Simulation summary

At the r²SCAN with HSE06 band edges level, interstitial H in Sr7Zr(BO3)6 [R-3] shows a (-/+) CTL above the VBM of 3.52 eV and a (-/+) CTL below the CBM of 2.35 eV.

At the r²SCAN with HSE06 band edges level, a S-for-F substitution (SF) in orthorhombic BaMgF4 [No. 36] (crystallographic site 4a located at 0, 0.08, 0.55) (remark: further charges may be stable) shows a (2+/3+) CTL above the VBM of 2.51 eV, a (2+/3+) CTL below the CBM of 6.81 eV, a (+/2+) CTL above the VBM of 2.85 eV, a (+/2+) CTL below the CBM of 6.47 eV, a (0/+) CTL above the VBM of 3.05 eV and a (0/+) CTL below the CBM of 6.26 eV.

According to HSE06, a vacancy on the O sublattice (VO) in majindeite (Mg2Mo3O8) (6c position, (x, y, z) = (0.49, 0.51, 0.58)) has a (+/2+) CTL above the VBM of 1.51 eV, a (+/2+) CTL below the CBM of 1.47 eV, a (0/+) CTL above the VBM of 1.66 eV, a (0/+) CTL below the CBM of 1.32 eV, a (-/0) CTL above the VBM of 2.76 eV and a (-/0) CTL below the CBM of 0.22 eV.

At the DD-RSH-CAM level, interstitial Ti in LiNbO3-type ZnTiO3 [R3c] shows a (3+/4+) CTL above the VBM of 3.40 eV, a (3+/4+) CTL below the CBM of 2.28 eV, a (2+/3+) CTL above the VBM of 4.07 eV and a (2+/3+) CTL below the CBM of 1.61 eV.